| Crystal | Space group | observed | Theory | Result |
|---|---|---|---|---|
| tetragonal Br₂Cs₂F₄Ti | I4/mmm, No. 139 | - | r²SCAN+rVV10 | calculated least direct gap 3.08 eV |
| C16H15FN4O | P-1 | - | r²SCAN+rVV10 | electron mass (at 4° from [1−10]) 2.2 m_e; electron mass (at 11° from the normal to the ab plane) 12 m_e; electron mass (at 12° from [110]) 35 m_e |
| triclinic Br₆CuI₂Rb | P1̄, No. 2 | - | r²SCAN+rVV10 | distance to the next valence band 0.05 eV |
| tetragonal Fe₄Ti₃V | P4/mmm, No. 123 | - | DFT (r2SCAN) | bulk modulus 109 GPa |
| BaSr4 | C2/m | - | DFT (r2SCAN) | density 2.78 g/cm³ |
| PdCr2Te4 | Fd-3m | - | r²SCAN+rVV10 | site moments (Pd) -0.17 μB; site moments (Cr) 3.08 μB; site moments (Te) -0.14 μB |
| Ti3VIn2C2 | P3m1 | - | DFT (r2SCAN) | mean Bader charge (Ti) 1.47 e; mean Bader charge (V) 1.20 e; mean Bader charge (In) -0.75 e; mean Bader charge (C) -2.06 e |
| cubic AuMgRhZn | F4̄3m, No. 216 | - | DFT (r2SCAN) | mean Bader basin volume (Mg) 5.1 Å³; mean Bader basin volume (Rh) 20.2 Å³; mean Bader basin volume (Au) 22.7 Å³; mean Bader basin volume (Zn) 11.7 Å³ |
| orthorhombic AlMo₂Ru | Immm, No. 71 | - | DFT (r2SCAN) | resistivity times mean free path along worst axis 17.1 ×10⁻¹⁶ Ω m² |
| triclinic C₁₅H₁₅F₃N₄O₂ | P1̄, No. 2 | - | r²SCAN+rVV10 | hole mass (at 17° from [011]) 1.4 m_e; hole mass (at 9° from [01−1]) 3.6 m_e |
| TiTaCo2 | P4/mmm | - | DFT (r2SCAN) | resistivity times mean free path along worst axis 13.0 ×10⁻¹⁶ Ω m²; spin polarisation of current 34 % |
| TaNi3 | P21/m | - | DFT (r2SCAN) | interband ε2 (3 eV) 25; interband ε2 (5 eV) 11 |
| Sr5O4 | I4/m | - | DFT (r2SCAN) | elastic constant (C16) -4.6 GPa |
| rhombohedral Cs₂O₁₂Pu₃Sc | R3̄m, No. 166 | - | DFT (r2SCAN) | electron density of states mass 3.9 m_e; effective density of conduction states at 300 K 1.9e+20 per cm³; distance to the next conduction band of its spin 0.00 eV; distance to the conduction bottom of the other spin 0.28 eV; hole mass 13 m_e; hole density of states mass 8.6 m_e |
| La3N2 | R-3m | - | r²SCAN+rVV10 | states at the Fermi level 0.61 per eV per atom |
| hexagonal CaIrMg | P6̄2m, No. 189 | - | DFT (r2SCAN) | nearest neighbours (Mg–Ir) 2.73 Å; nearest neighbours (Ca–Ir) 2.97 Å |
| monoclinic Ba₂GaNPt | P2₁/m, No. 11 | - | r²SCAN+rVV10 | unscreened plasma energy of free electrons 2.54 eV; least unscreened plasma energy over polarisations 0.93 eV; lowest plasmon 10.50 eV; sunlight absorbed by an opaque piece 59 %; daylight through a 10 nm film 41 %; width of hyperbolic range 1.15 eV |
| tetragonal Pd₈Zn | I4/mmm, No. 139 | - | DFT (r2SCAN) | nearest neighbours (Pd–Pd) 2.72 Å; nearest neighbours (Pd–Zn) 2.72 Å |
| rhombohedral In₂O₆ScV | R3, No. 146 | - | r²SCAN+U | mean Bader basin volume (Sc) 8.4 Å³; mean Bader basin volume (In) 12.1 Å³; mean Bader basin volume (V) 8.1 Å³; mean Bader basin volume (O) 12.9 Å³ |
| monoclinic C₃Ge₃Sc₂W₄ | C2/c, No. 15 | - | DFT (r2SCAN) | states at the Fermi level per eV per atom of its element (Sc 3d) 0.37; states at the Fermi level per eV per atom of its element (W 5d) 0.76; states at the Fermi level per eV per atom of its element (Ge 4s) 0.025; states at the Fermi level per eV per atom of its element (Ge 4p) 0.24; states at the Fermi level per eV per atom of its element (C 2p) 0.095 |
| monoclinic Cu₂P₃Y₂ | C2/m, No. 12 | - | DFT (r2SCAN) | energy of formation -1.1 eV/atom |
| orthorhombic GaLu₆Ni₂ | Immm, No. 71 | - | DFT (r2SCAN) | electrons per atom (filled shells, Lu 5d) 2.1; band centre from the Fermi level (filled shells, Lu 5d) -1.82 eV; electrons per atom (filled shells, Lu 4f) 14; band centre from the Fermi level (filled shells, Lu 4f) -4.96 eV; electrons per atom (filled shells, Ni 3d) 8.8; band centre from the Fermi level (filled shells, Ni 3d) -2.21 eV |
| monoclinic As₂Hf₂O₉ | C2/m, No. 12 | - | DFT (r2SCAN) | electrons per atom (filled shells, O 2p) 5.0; band centre from the valence band top (filled shells, O 2p) -2.23 eV |
| monoclinic CsHO₄S | - | density = 3.352 g/cm³ (289 K) | DFT (r2SCAN) | shear modulus 7.8 GPa; Young's modulus 20.5 GPa; Poisson ratio 0.31; density 3.32 g/cm³; hydrostatic bulk modulus 17.7 GPa; universal anisotropy index 1.6 |